Computed values

With r2SCAN+rVV10, we obtain for Sn2Se7 (P-31m) an E_form of -0.23 eV/atom. With the RPA on the volume (on r2SCAN's orbitals), we obtain for cubic Cs2AgI (Fm-3m) a volume in the random-phase approximation of 45.08 Å^3/atom. With PBEsol+DMFT at 600 K with a fixed double counting, we obtain for orthorhombic ZrTiVMnGe2 (Pmc21) (double counting: fixed, bands: pbesol, kelvin: 600) a proportion of states on the magnetic ions at the poorer edge of the DMFT band gap, defined as 0 if the gap is absent or set by a broad band of 0.00 %. Calculations on triclinic Sr5VSb4 (P1) with r²SCAN yield a ρ of 4.76 g cm⁻³, an energy above the lowest-energy combination of other phases of 64 meV per atom and an energy of cohesion of 3.45 eV/atom. Calculations on rhombohedral CdInSbTe (R3m) with r2SCAN+rVV10 yield a total magnetic moment per atom of 0.00 Bohr magnetons per atom. With DD-r2SCANH with spin-orbit coupling, we obtain for ilmenite-type CaPbO3 a DD-r2SCANH minimum direct gap minus fundamental gap of 0.24 eV. In experiments on MoB (β, Cmcm), the density is 8.4 g/cm³. With r²SCAN, we obtain for β-MoB (nonmagnetic calculation) a ρ of 8.61 g cm⁻³, an energy of cohesion of 6.42 eV/atom and a DOS at the Fermi level of 0.427 per eV per atom. With PBEsol+DMFT at 600 K, paramagnetic, we obtain for triclinic SrV4O10 (P-1) a largest single-axis instantaneous local moment from dynamical mean-field theory of 1.60 Bohr magnetons, a largest long-time local moment (z component, paramagnetic DMFT) of 0.94 Bohr magnetons and a PM-phase electronic gap within DMFT of 0.7 eV. With r²SCAN, we obtain for tetragonal NaMg4 (I4/mmm) an E_form of 0.15 eV/atom. With HSE, we obtain for Cs2HgMnCl6 (I4/mmm) a computed direct gap E_g^dir of 2.06 eV, a ρ of 4.09 g cm⁻³ and an energy above the lowest-energy combination of other phases of 33 meV per atom. Calculations on Ca4Cu2ZnSn5 (Pm) with r²SCAN yield a mean atomic volume of 24.0 Å^3/atom. Calculations on the (111) surface plane of monoclinic RbLi(NO3)2 (P21) with r²SCAN (remark: may be polar) yield a surface formation energy of 0.21 J/m².